DFT results

the gas-phase dissociation SbH2Me → SbHMe + H was studied in r2SCAN-D4//ωB97X-D3(BJ) (remark: not checked against measurements), where its dissociation energy at 0 K equals 2.72 eV. Within LAK on r2SCAN geometries, an O atom (bonded to 3 In and 1 Zn; 3.56 Å from the defect) at an O vacancy holding one H (charge +1; as H on metal; the missing O was bonded to 2 In and 1 Zn; nearest metals In at 2.1 Å, In at 2.1 Å, Zn at 2.2 Å, In at 3.2 Å and Zn at 3.2 Å) in amorphous In-Ga-Zn oxide (In:Ga:Zn = 5:1:3) (remark: such values missed their lab check; a learned potential made the glass) is found to have a C_Q(¹⁷O) of -1.03 MHz. Within rev-vdW-DF2//r2SCAN+rVV10, the reaction [C5H9O2]* + Hf(NMe2)4 → NMe2* + [C5H9O2]Hf(NMe2)3* (Hf(NMe2)4 = tetrakis(dimethylamido)hafnium) at a full inhibitor layer of pivalic acid (bound by tBuCOOH + OH* → C5H9O2* + H2O; 3.3 per nm²), less one molecule per cell, on amorphous HfO₂ surface with an OH density of 6.7 nm⁻² (1.19 nm² supercell) (remark: not checked against measurements; in the adsorbed product the ligand only bridges to the surface; one patch of a glass that a learned potential made) is found to have a ΔE_rxn (separated reactants → adsorbed products) of -0.24 eV. Within transition-state theory on r2SCAN+rVV10, the reaction Ru(EtCp)2 → C14H17Ru* + H* (by C-H scission; Ru(EtCp)2 = bis(ethylcyclopentadienyl)ruthenium) at a full inhibitor layer of CF3COOH (bound by CF3COOH → C2O2F3* + ½ H2; 6.1 per nm²), less one molecule per cell, on clean Cu(111) surface (cell footprint 1.48 nm², gas pressure set to 10 Pa) (remark: not checked against measurements; with estimated vibrations) is found to have a log10 of the rate constant of the reverse reaction in s⁻¹ at 250 °C of 11.9 and a log10 of the reaction probability at 250 °C of -7.9. single Ag atom on free-standing graphene with a six-atom vacancy (one ring removed) whose 6 edge atoms are each terminated by one H was studied in RPBE on r2SCAN+rVV10 geometries (remark: not checked against measurements), where its permeation barrier across the sheet, referenced to the landing site equals 1.42 eV. Within r2SCAN+rVV10, orthorhombic HfO₂ (Pbcn, nonpolar) with cation substitution levels of 6.25% Y and 3.12% Ce and a compensating O-site vacancy fraction of 1.56% (zero external stress, random alloy modelled by one Hf₂₉Y₂CeO₆₃ SQS) is found to have an O effective coordination number of 2.9 and a mean bond distance of O to its bonded neighbours of 2.087 Å. Within ωB97M-V//ωB97X-D3(BJ), the gas-phase dissociation MoCl4(NEt2) → MoCl4 + NEt2 (remark: not checked against measurements) is found to have a dissociation energy at 0 K of 1.75 eV. the gas-phase reaction SiHMe(OEt)2 → SiHMe(OEt) + OEt was studied in a collision-limit estimate on ωB97M(2)//PBE0-D3(BJ) (remark: not checked against measurements), where its log10 of the upper limit to the high-pressure-limit rate constant (s⁻¹) at 200 °C equals -34.9, its log10 of the upper limit to the high-pressure-limit rate constant (s⁻¹) at 300 °C equals -25.2 and its log10 of the upper limit to the high-pressure-limit rate constant (s⁻¹) at 400 °C equals -18.4. gaseous ZrF(NMe2)2 (name: bis(dimethylamido)fluorozirconium) was studied in B2GP-PLYP-D3(BJ)//ωB97X-D3(BJ) (remark: not checked against measurements), where its vertical ionization potential equals 5.85 eV, its adiabatic ionisation potential (AIP) equals 5.78 eV, its VEA equals 0.29 eV, its adiabatic electron affinity EA_ad equals 0.35 eV and its anion vertical detachment energy equals 0.35 eV. Within binary-encounter-Bethe (BEB) theory on Hartree-Fock orbitals with an ωB97M-V threshold, gaseous CoFCl2 (name: dichlorofluorocobalt) (remark: not checked against measurements; Hartree-Fock's electronic state may differ from DFT's) is found to have a total ionization cross section at an incident electron energy of 12 eV of 0.0103 Å², a total ionization cross section at an incident electron energy of 15 eV of 0.559 Å², a total ionization cross section at an incident electron energy of 20 eV of 2.52 Å², a total ionization cross section at an incident electron energy of 30 eV of 5.45 Å², a total ionization cross section at an incident electron energy of 50 eV of 8.16 Å² and a total ionization cross section at an incident electron energy of 70 eV of 8.93 Å². perovskite SrTiO3 with 1 Al for Ti and 1 interstitial H in 4 formula units (lowest arrangement found, stress-free, space group P1, pseudocubic axes a ≤ b ≤ c, single domain at 0 K and fixed strain) was studied in GGA-PBEsol (remark: the same calculation in r2SCAN+rVV10 missed its lab check; the cell is polar, so this may be a frozen ferroelectric's response; omits the quantum motion that keeps real SrTiO3 non-polar), where its lowest principal static dielectric constant equals 47.2, its middle eigenvalue of the static dielectric tensor equals 63.7 and its largest eigenvalue of the static dielectric tensor equals 186. the aqueous cleavage of the Si-N bond of Si(NHSiH3)(OH)2-NHSiH3 (a cluster model of silicon nitride) by OH⁻ (3 further explicit waters, etchant at 1 mol/L, associative path) was studied in ωB97M-V/SMD//B3LYP-D4 (remark: this method missed its lab check; ωB97M-V's Si-N barriers are far below those from measured etch rates), where its gas-phase electronic energy term in the Gibbs free energy barrier ΔG‡ at 25 °C equals 22.3 kJ mol⁻¹, its continuum solvation contribution to the Gibbs energy of activation at 25 °C equals 27.7 kJ mol⁻¹, its ZPE part of the Gibbs barrier (25 °C) equals 3.4 kJ mol⁻¹, its thermal enthalpy contribution to ΔG‡ at 25 °C equals -6.8 kJ mol⁻¹ and its entropic barrier −TΔS‡ at 25 °C equals 17.0 kJ mol⁻¹. Within r²SCAN, an O atom (neighbours Zn at 1.85 Å (which has 4 O), In at 2.13 Å (6 O), In at 2.19 Å (6 O); 3.82 Å from the defect) at an O vacancy (charge 0; the missing O was bonded to 4 In; nearest metals In at 1.7 Å, In at 2.2 Å, In at 2.3 Å, In at 2.6 Å and Zn at 3.1 Å) in amorphous InZnO_x (In/Zn = 1/1) (remark: not checked against measurements; a learned potential made the glass; includes a lasting rearrangement of the glass; with the core hole its sign may differ) is found to have an O 1s binding energy shift in the initial-state approximation, relative to the O mean in the pristine film of -0.49 eV and an initial-state ΔBE(O 1s) vs. the same atom without the defect of -0.55 eV. Within ωB97M-V//r2SCAN+rVV10, the reaction O-[C5H13O2Si]* + Hf(OtBu)4 → O-Hf(OtBu)3* + [C5H13O2Si]OtBu (Hf(OtBu)4 = tetrakis(tert-butoxo)hafnium) at a full inhibitor layer of trimethoxy(propyl)silane (bound by Si(nPr)(OMe)3 + H* → SiC5H13O2* + CH4O; 2.8 per nm²) on amorphous SiO₂ surface with an OH density of 4.1 nm⁻² (1.45 nm² supercell) (remark: not checked against measurements; from a constrained structure, not a true saddle; one patch of a glass that a learned potential made; the slab has a lower form) is found to have a transition-state energy relative to the separated reactants of 3.73 eV and a reaction barrier from the adsorbed state of 4.75 eV. an extra Cu atom in amorphous SnO2 (charge +1, mean over cells) was studied in r²SCAN (remark: a learned potential made the glass; charge or spin leaves the guest in some cells; an electronic state is unsure), where its Bader charge of Cu at the start of migration equals 1.23 e, its total spin magnetic moment at the initial NEB endpoint equals 1 Bohr magnetons, its d_NN(Cu) in the initial state of migration equals 1.82 Å and its E_strain(IS) of the amorphous host, migration equals 2.46 eV. An oxygen divacancy in hexagonal La₂O₃ (charge -3, spin 3/2, on the O site with 4 La at a mean 2.39 Å and the O site with 4 La at a mean 2.39 Å, about C2h symmetry, nucleus: La with 6 O at 2.37 to 2.84 Å, 3.72 Å from the atom with the most spin, mean of 4 alike) was studied in PBEsol on HSE06 geometries (remark: hardly checked against measurements for such a metal; the ground state is unsure; the orbital term is left out, and may be large; the isotropic part lacks core polarization), where its ¹³⁹La Fermi contact hyperfine coupling equals 20.6 MHz and its b(¹³⁹La) (A∥ = a_iso + 2b) equals -2.99 MHz.